First-principles data

At the HSE06 on r²SCAN geometries level, an O atom (bonded to 2 In and 2 Zn; to 2 In and 1 Zn without the defect; 3.40 Å from the defect) at interstitial H (charge +1; as a hydroxyl; nearest metals In at 2.8 Å, Zn at 2.9 Å, In at 3.0 Å, Zn at 3.0 Å and In at 3.1 Å) in low-density amorphous InGaZnO4 (5.24 g/cm³) (remark: such values missed their lab check; a learned potential made the glass; includes a lasting rearrangement of the glass) shows a ¹⁷O quadrupolar coupling constant C_Q of 1.52 MHz. According to transition-state theory on rev-vdW-DF2//r²SCAN+rVV10 (no better than guessing on published processes), the initial uptake of tricarbonyl(trimethylenemethane)ruthenium after the inhibitor acetic acid (100 Pa; a full layer wherever it stays) on bare Ru(0001) vs. a-HfO2 (6.7 OH/nm²) (precursor supplied at 10 Pa) (remark: this method missed its lab check on sticking probabilities; first steps on ideal surfaces, not a film's selectivity; one patch of a glass that a learned potential made; this approach missed its lab check on selectivity; uptake on HfO2 may be too high; uptake on Ru(0001) is rough) has a log10 uptake rate on Ru(0001) minus log10 uptake rate on HfO2 at 150 °C of -8.4, a log10 uptake rate on Ru(0001) minus log10 uptake rate on HfO2 at 250 °C of -6.9 and a log10 uptake rate on Ru(0001) minus log10 uptake rate on HfO2 at 350 °C of -5.9.